When the reaction O-H* + Mo(cht)(CO)3 → O-Mo(CO)3(cht·H)* (Mo(cht)(CO)3 = tricarbonyl(cycloheptatriene)molybdenum) at a full inhibitor layer of acetic acid (bound by AcOH + OH* → C2H3O2* + H2O; 3.4 per nm²), less one molecule per cell, on a-SiO2 (4.1 OH/nm²) (in-plane cell area 1.45 nm²) is calculated with ωB97M-V//r²SCAN+rVV10 (remark: not checked against measurements; one patch of a glass that a learned potential made; the slab has a lower form), the ΔE‡ relative to the separated reactants is 0.65 eV, the activation energy from the adsorbed state is 1.49 eV, the ΔE‡ shift of the TS level by the inhibitor (inhibited − uninhibited, best site on each) is 0.62 eV and the ΔEr for forming the adsorbed products from the non-interacting reactants is -0.52 eV.

We ran optB88-vdW//r²SCAN+rVV10 on the reaction MoF6 → MoF5* + F* on bare amorphous Al2O3 surface (in-plane cell area 1.11 nm²) (remark: r2SCAN+rVV10 missed its lab check on barriers; a higher saddle may lie on the way; one patch of a glass that a learned potential made) and found that its ΔE‡ relative to the separated reactants is -2.24 eV.

We ran r²SCAN+rVV10 on the reaction Mo(PhEt)2 → Mo(PhEt)* + PhEt* (Mo(PhEt)2 = bis(ethylbenzene)molybdenum) at a full inhibitor layer of ethanol (bound by EtOH → C2H5O* + ½ H2; 6.7 per nm²) on bare TiN(100) (1.78 nm² cell) (remark: not checked against measurements; a structure isn't fully relaxed; a surface atom is drawn up, over an unknown barrier; from a constrained structure, not a true saddle) and found that its ΔE‡ relative to the separated reactants is 7.56 eV and its ΔE‡ shift of the TS level by the inhibitor (inhibited − uninhibited, best site on each) is 7.58 eV.

When the reaction N-H* + Ru(tmm)(CO)3 → N-Ru(CO)3(tmm·H)* (Ru(tmm)(CO)3 = tricarbonyl(trimethylenemethane)ruthenium) at a full inhibitor layer of butylamine (bound by BuNH2 → C4H11N*; 1.7 per nm²) on amorphous Si3N4 with 4.3 NH2 and 4.3 NH per nm² (1.16 nm² cell) is calculated with HSE06-D3(BJ)//r²SCAN+rVV10 (remark: not checked against measurements; a higher saddle may lie on the way; an unconfirmed saddle; its edge-sharing tetrahedra may be unusually reactive; one patch of a glass that a learned potential made; the slab has a lower form), the ΔE‡ relative to the separated reactants is 0.62 eV, the activation energy from the adsorbed state is 1.41 eV and the ΔE‡ shift of the TS level by the inhibitor (inhibited − uninhibited, best site on each) is 0.27 eV.

We ran ωB97M-V//r²SCAN+rVV10 on the reaction O-[C5H13O2Si]* + Hf(OtBu)4 → O-Hf(OtBu)3* + [C5H13O2Si]OtBu* (Hf(OtBu)4 = tetrakis(tert-butoxo)hafnium) at a full inhibitor layer of trimethoxy(propyl)silane (bound by Si(nPr)(OMe)3 + H* → SiC5H13O2* + CH4O; 2.5 per nm²) on amorphous HfO2 with 6.7 OH per nm² (1.19 nm² cell) (remark: not checked against measurements; a higher saddle may lie on the way; an unconfirmed saddle; one patch of a glass that a learned potential made) and found that its ΔE‡ relative to the separated reactants is 1.72 eV.

We ran rev-vdW-DF2//r²SCAN+rVV10 on the reaction MoCl5 → MoCl4* + Cl* at a full inhibitor layer of aniline (bound by aniline → C6H6N* + ½ H2; 1.9 per nm²), less one molecule per cell, on clean Ru(0001) (in-plane cell area 1.57 nm²) (remark: not checked against measurements; an unconfirmed saddle; other bonds change too) and found that its ΔE‡ relative to the separated reactants is -5.34 eV, its activation energy from the adsorbed state is 0.11 eV and its ΔE‡ shift of the TS level by the inhibitor (inhibited − uninhibited, best site on each) is -0.26 eV.

We ran rev-vdW-DF2//r²SCAN+rVV10 on the reaction SiH2(NEt2)2 → SiH(NEt2)2* + H* (SiH2(NEt2)2 = bis(diethylamino)silane) at a full inhibitor layer of butanethiol (bound by BuSH → C4H9* + S* + ½ H2; 2.7 per nm²) on clean W(110) (in-plane cell area 1.48 nm²) (remark: not checked against measurements; the inhibitors move aside, over an unknown barrier; the top may be a constrained point on the way into the layer) and found that its ΔE‡ relative to the separated reactants is 0.40 eV and its ΔE‡ shift of the TS level by the inhibitor (inhibited − uninhibited, best site on each) is 3.81 eV.